Calculated properties

Compound & Symmetry & System & Functional & Surface energy σ [J/m2] \\
\hline
Ni5B2 (30-1) surface & C2/c & non-spin-polarized & RPBE & 2.17 \\
gamma-titanium aluminide (110) surface & P4/mmm & - & DFT-r2SCAN & 1.69 \\
ErCu3Se3 (0001) surface & P-31m & - & DFT-r2SCAN & 0.38 \\
NdCo2B2 (001) surface & I4/mmm & non-spin-polarized & DFT-r2SCAN & 1.82 \\
Ag5Al4 & P-1 & (-121) surface & DFT-r2SCAN & 0.91 \\
Ti5VC3 (010) surface & C2/m & - & DFT-r2SCAN & 2.70 \\
CuIn5Se4S4 (110) surface & F-43m & - & DFT-r2SCAN & 0.30 \\
MnRhBi2Sb (010) surface & Cmmm & - & r2SCAN+rVV10 & 0.29 \\
Sr6Nb2O11 & P1 & (10-2) surface & DFT-r2SCAN & 1.02 \\
C15 LaMg2 (331) surface & - & - & DFT-r2SCAN & 0.94 \\
Cu8InSn3S12 (001) surface & P1 & - & DFT-r2SCAN & 0.36 \\
fcc iridium (110) surface & - & - & r2SCAN+rVV10 & 3.60 \\